Calculated properties

compound, space group, case, theory, remark, result
Cl-terminated Ge(001)-(2×1), -, "reaction Sn (second layer) + Ge (top layer) → Sn (top layer) + Ge (second layer) (direct exchange between the top two layers; the two bonded atoms swap places directly, with no adatom or vacancy to help), slab model with a 2.56 nm² lateral cell", HSE06-D3(BJ)//r2SCAN+rVV10, not checked against measurements, energy change of the reaction -0.20 eV
a Si dangling bond (backed by three N) near the interface of Si3N4 on the polar faces of Al0.25Ga0.75N, -, "1.0 Å into the amorphous Si3N4 from interface 2, the N face, (000-1), of Al0.25Ga0.75N against Si3N4, total charge 0, reaction: Si-H + HCl → Si-Cl + H2", HSE06, one path at one site in one model; not checked against measurements, "forward barrier height 0.65 eV; Ea,rev 0.77 eV; total-energy change from initial to final state -0.12 eV"
H-passivated Si(110) (one H per top-layer Si) after substitution of F for H at 2.4 nm⁻², -, "recoil ejection of SiF from the surface, SiF recoiling as a unit along the outward normal, bound to the surface by 3 Si–Si bonds, its Si initially 1.31 Å below the uppermost atom, 1.25 nm² supercell at 0 K", PBEsol on r2SCAN geometries, the same calculation in r2SCAN missed its lab check on differences between elements' cohesive energies, frozen-fragment dissociation energy for loss of neutral SiF 6.55 eV
an N vacancy with added H near the interface of Al2O3 on GaN(0001), -, "6.2 Å into the GaN from interface 2, the N face, (000-1), of GaN against Al2O3", TASK, one site in one model; the passivant doesn't stay bonded at the defect; the same calculation in HSE06 missed its lab check, thermodynamic charge transition level ε(+2/0) referenced to the GaN valence band maximum 1.74 eV
isolated slab with 6 metal-atom layers built from bulk P42/nmc ZrO2 in the (101) orientation, -, "indexed with a = 3.6 Å, b = 3.6 Å, c = 5.2 Å, no adsorbates, Mg-doped in the second cation layer, 1 Mg on Zr sites and 1 O vacancy per 45 Å² cell", r2SCAN+rVV10, not checked against measurements, "solution energy of Mg taking up rock-salt MgO and giving off monoclinic ZrO2 0.366 eV per Mg; Δ(E_vac,near − E_vac,far) on doping (faces near to and far from the dopants) -0.96 eV"
amorphous Al2O3 with 7.2 OH per nm², -, "band of the Al-O stretch of OH bonded to Al and Hf (one mode per cell) at the reacting site after the step O-H* + HfCl4 → O-HfCl3* + HCl, 1.1 nm² cell", rev-vdW-DF2, "not checked against measurements; one small patch, and a learned potential made the glass; other bonds also changed, which the equation doesn't show; the product may have lower forms", IR band intensity per simulation cell (electric field along the surface normal) 11 km/mol
"AlN with dual cation substitution by Li (12.5%) and Ta (12.5%) in the layered-hexagonal (h-BN-type) phase, layers held planar", -, "0 GPa, Al36Li6Ta6N48 quasirandom supercell, single configuration", LDA, not checked against measurements, ΔE relative to wurtzite 12.9 meV per formula unit
splitting of chemisorbed SiHBr3 into adsorbed SiHBr2 and a bromine adatom on Si-terminated Mo5Si3(110), -, -, RPBE//rev-vdW-DF2, "the reactant is unbound in this method, so this means little", activation energy from the adsorbed reactant 0.43 eV
zinc-blende GaAs, F-43m, "B on Ga's site next to a vacancy of Ga, charge 0, spin 3/2, about Cs symmetry, nucleus: As with 1 B at 2.16 Å and 3 Ga at 2.49 Å, 3.47 Å from the atom with the most spin", r2SCAN on HSE06 geometries, the ground state is unsure, quadrupole coupling constant e²qQ/h of ⁷⁵As 37.2 MHz; site spin magnetisation (Voronoi-cell integration) 0.042 electrons
amorphous InZnO_x (In/Zn = 1/5), -, "Zn atom (bonded to 3 O and 1 H; to 3 O without the defect; 1.68 Å from the defect) at interstitial H (charge -1; as H on metal; nearest metals Zn at 1.7 Å, Zn at 1.7 Å, Zn at 2.9 Å, Zn at 3.1 Å and Zn at 3.2 Å)", r²SCAN, such values missed their lab check; a learned potential made the glass; usually not the lowest form at this charge, zinc-67 quadrupolar coupling C_Q 18.8 MHz; electric-field-gradient (EFG) asymmetry η 0.70
transition state for Si diffusion into Cu(100), -, "1.7 Si·nm⁻², surface ⇄ 2.15–4.3 Å subsurface, most stable sites", rev-vdW-DF2, "a whole plane shifted sideways, so it may depend on the slab's size; the saddle leads to a state with a displaced host atom", Si z-coordinate relative to the top atoms of the clean slab (positive towards vacuum) -3.89 angstrom; Si–Cu nearest-neighbour distance 2.14 angstrom; Bader charge of the silicon atom 0.56 e
wurtzite AlN, P63mc, "S on N's site next to Sc on Al's site, charge 0, spin 1/2, about Cs symmetry", PBEsol on HSE06 geometries, -, spin population summed over all Al atoms 0.29 electrons; spin population summed over all N atoms 0.20 electrons; spin population summed over all S atoms 0.07 electrons; spin population summed over all Sc atoms 0.44 electrons
intermediate in the gas-phase formation of Ti(C2H5)Cl3 and Zn(C2H5)(CH3) from Ti(CH3)Cl3 and Zn(C2H5)2 via ligand exchange, -, "singlet, whose only reacting bonds are the old Ti-C and the new Ti-C, off the path", ωB97M-V//ωB97X-D3(BJ), not checked against measurements, relative enthalpy at 298 K (vs. separated reactants) -50.8 kJ mol⁻¹
IGZO (InGaZnO4), P2/m, "vacancy–nitrogen defect pair (Vac(In)–N(O)), Ga and Zn ordered in rows, charge -1, spin 1/2, on the In site with 6 O at a mean 2.19 Å and the O site with 1 Ga and 3 In at a mean 2.15 Å, about C1 symmetry, nucleus: In with 6 O at 2.08 to 2.31 Å, 3.11 Å from the atom with the most spin", HSE06, this charge is never the stable one; the isotropic part lacks core polarization, smallest-magnitude principal value of the ¹¹⁵In hyperfine tensor 9.17 MHz; intermediate-magnitude principal value of the ¹¹⁵In hyperfine tensor 9.56 MHz; A(¹¹⁵In) principal value (largest in magnitude) 14.8 MHz
gas-phase dissociative electron attachment e⁻ + SbH(NEtMe)2 → Sb(NEtMe)2⁻ + H, -, -, ωB97M-V//ωB97X-D3(BJ), not checked against measurements, thermochemical threshold at 0 K 1.57 eV
"hydroxylated monoclinic HfO2(-111), with 2.3 terminal OH and 2.3 bridging OH per nm²", -, "N atom (in C9H16HfN2; bonded to 2 C and Hf, and to Hf of the surface; N-C 1.38 to 1.47 Å, N-Hf 2.30 Å, N-surface Hf 2.37 Å) of the adsorbed product of the step O-Hf(C5H5)(NMe2)2* + O → O-Hf(C5H5)(NMe2)(NMeCH2)* + OH (earlier: HfCp(NMe2)3 binds at O-H and loses NMe2 as HNMe2), coverage 0.76 per nm²", HSE06 ΔSCF on r2SCAN+rVV10 geometries, not checked against measurements; the product may have lower forms, "N 1s CLS referenced to N bonded to 2 C and Hf in free CpHf(NMe2)3, average of 3 like atoms 0.79 eV"
β-Si3N4(0001) functionalized with NH2 at 6.0/nm² and NH at 6.0/nm², -, "band of the Si-N stretch of NH2 bonded to Si (mixed with the motion of the slab's own bonds; the lower in wavenumber of 2 such; one mode per cell) at the reacting site after the step N-H* + Hf(NMe2)4 → N-Hf(NMe2)3* + HNMe2, computational cell 1.5 nm² in area", r2SCAN+rVV10, "not checked against measurements; the product may have lower forms; less sure, as it couples to atoms that were held", IR band intensity per simulation cell (electric field along the surface normal) 17 km/mol
amorphous Ga-Zn oxide (Ga:Zn = 5:1), -, "Ga atom (neighbours O at 1.82, 1.86, 1.90 and 1.94 Å; nearest metal Ga at 2.94 Å; 2.2 Å from the defect) at an O vacancy (charge +2; the missing O was bonded to 3 Ga; nearest metals Ga at 2.2 Å, Ga at 2.3 Å, Ga at 2.4 Å, Ga at 2.9 Å and Ga at 3.3 Å)", LAK on r2SCAN geometries, such values missed their lab check; a learned potential made the glass, ⁷¹Ga quadrupolar coupling constant C_Q -23.4 MHz; electric-field-gradient (EFG) asymmetry η 0.25
Pca2₁ ZrO2 with 6.25% Ce on the cation sites, -, "(001) epitaxial film, +2% biaxial strain, alloy modeled by one Zr30Ce2O64 SQS, polarization reversal of 32 formula units along the lowest path found without constraints", r2SCAN+rVV10, -, volume per cation site at the transition state 35.57 Å³; theoretical band gap (at the transition state) 2.4 eV
gaseous Te(tBu)Cl, -, name: (tert-butyl)chlorotellurium, G0W0@ωB97X-D3(BJ)//ωB97X-D3(BJ), not checked against measurements, "binding energy of the occupied level numbered 14 from the HOMO, degenerate sets counted once 24.9 eV; binding energy of the occupied level numbered 15 from the HOMO, degenerate sets counted once 25.8 eV"
Ta2Si, I4/mcm, "free-standing 0.29 nm thick (110) film, 3 atomic layers, both faces Ta-terminated and cut 0.75 Å above the next Si layer, 300 K, current along [1-1-1]", PBEsol on rescaled r2SCAN geometries, not checked against measurements; the relaxation wasn't fully converged; functionals differ widely on its moments, ballistic conductance divided by width (Gb/W) 4.58 G₀/nm; ballistic conductance per unit area 1.23 ×10¹⁵ S/m²; per-area ballistic conductance ratio (G/A)/(G/A)_bulk 2.77; σ/σ_bulk in the constant relaxation time approximation with τ = τ_bulk 2.89
reaction Hf(CH3O)(MeCp)2(CH3)* → Hf(CH3O)(MeCp)(CH3)* + (MeCp)* on Hf/N-terminated HfN(100), -, -, harmonic transition-state theory on RPBE//rev-vdW-DF2, "only an estimate, as no saddle converged", "log10 of the reverse rate constant in s⁻¹ at 300 °C, per site at unit coverages 1.2; log10 of the reactive sticking coefficient at 300 °C -11.3"
Ir, Fm-3m, "cleavage through a sheet of Y on Ir sites in the (111) plane, 3.91 Y per nm² or 1 per 4 primitive cells of the plane, neutral cell, cut between atomic planes 2.22 Å apart", RPBE on rescaled r2SCAN geometries, not checked against measurements, "change in rigid work of separation per Y atom relative to the pure crystal -0.55 eV; rigid-block cohesive strength estimated at the separation of maximum traction in r2SCAN 31.9 GPa; relative change in maximum cleavage stress with respect to the pristine crystal, estimated at the separation where the r²SCAN traction peaks -14.6 %"
shorted capacitor of tetragonal (P42/nmc) HfO2 (100) between RuAl(110) electrodes, -, "8 cation planes thick, clamped to the polar phase's lattice, pseudocubic indices, fourfold axis in the plane along the polar phase's long axis, CsCl-type RuAl strained to fit the film, abrupt single-domain model", HSE06 band edges on the r2SCAN+rVV10 line-up, this method missed its lab check; the film's middle turned polar, n-type Schottky barrier height ΦBn (mean of the two interfaces) 1.90 eV; ΦBp (mean of top and bottom interfaces) 4.15 eV
reaction Al(CH3)3* → Al(CH3)2* + CH3* on Al-terminated RuAl(100) precovered with 1.9 chd per nm², -, "1.61 nm² cell, chd: 1,3-cyclohexadiene", harmonic transition-state theory on r2SCAN+rVV10//rev-vdW-DF2, the same calculation in rev-vdW-DF2 missed its lab check on clean surfaces' barriers, "log10 kf(200 °C) in s⁻¹ 2.5; log10 kf(300 °C) in s⁻¹ 4.4; log10 kf(400 °C) in s⁻¹ 5.7; log10 of the reactive uptake coefficient at 300 °C, excluding site blocking by the layer -0.2"
titanium nitride (TiN), -, -, PBEsol + Boltzmann transport, the same calculation in r2SCAN missed its lab check, phonon-limited electrical resistivity at 295 K 13.7 uOhm cm; phonon-limited electrical resistivity at 373 K 18.7 uOhm cm
pristine wurtzite ZnO(10-10), -, "C atom (in CH3; bonded to 3 H, and to Zn of the surface) of the adsorbed product of the step InMe3 → InMe2* + Me*, surface coverage 0.75 nm⁻²", HSE06 ΔSCF on r2SCAN+rVV10 geometries, not checked against measurements; the product may have lower forms, C 1s binding energy shift with respect to C bound to 3 H and one In in gaseous trimethylindium -1.58 eV
"initially bare α-MoO3(010), after adsorbing 0.8 HCl per nm²", -, 1.29 nm² cell, r2SCAN+rVV10, the slab may be too thin, surface-modification-induced change in vacuum level relative to the electrostatic potential at the slab center 0.02 eV
tungsten carbide (WC), P-6m2, "isolated 3.06 nm thick (11-20) slab, number of atomic layers: 21, T: 300 K, transport axis: [1-100]", RPBE on rescaled r2SCAN geometries, not checked against measurements; functionals differ widely on its moments, Sharvin conductance per unit width with EF shifted by -0.2 eV 13.2 G₀/nm; Sharvin conductance per unit width with EF shifted by -0.1 eV 11.7 G₀/nm; Sharvin conductance per unit width with EF shifted by +0.1 eV 10.2 G₀/nm; Sharvin conductance per unit width with EF shifted by +0.2 eV 10.3 G₀/nm
Zn4SeS3, P-43m, "substitutional tin on the sulfur site, ordered alloy, chemical potentials referenced to the elemental phases", HSE06, not checked against measurements, defect formation energy of the -1 charge state for EF at the valence band edge 6.97 eV; defect formation energy of the -2 charge state for EF at the valence band edge 9.78 eV
amorphous GaZnO_x (Ga/Zn = 1/1), -, "O atom (bonded to 1 Ga and 3 Zn; to 1 Ga and 2 Zn without the defect; 3.10 Å from the defect) at interstitial H (charge -1; as H on metal; nearest metals Zn at 1.6 Å, Zn at 1.7 Å, Ga at 2.8 Å, Ga at 3.3 Å and Zn at 3.4 Å)", r²SCAN, "not checked against measurements; a learned potential made the glass; usually not the lowest form at this charge; includes a lasting rearrangement of the glass; without the cell's charged background, about 0.2 eV higher per unit of positive charge; with the core hole its sign may differ", "ΔEB(O 1s, initial state) with respect to the pristine-film O average -0.24 eV; change in the atom's initial-state O 1s binding energy on introducing the defect 0.32 eV"
clean Ge(111)-(2×2) with adatoms, -, "reaction SiH2I2(g) → SiH2I* + I* (dissociative adsorption; SiH2I goes to the Ge rest atom and I to the Ge adatom) at an adatom and the nearest rest atom (bare Ge and bare Ge), slab model with a 1.66 nm² lateral cell", RPBE//r2SCAN+rVV10, not checked against measurements, ΔE_ads before reaction (negative if bound) 0.20 eV; reaction energy from separated reactants to product -0.70 eV